First-principles data

We ran r²SCAN+rVV10 on amorphous 71HfO2–29Sc2O3 (mol%) (remark: a learned potential made the glass; this method failed its lab check; its conductivities tend to be low) and found that its κAF(100 K) is 0.428 W/m-K, its κAF(150 K) is 0.616 W/m-K, its κAF(200 K) is 0.757 W/m-K, its κAF(250 K) is 0.856 W/m-K, its κAF(400 K) is 1.01 W/m-K and its κAF(500 K) is 1.06 W/m-K.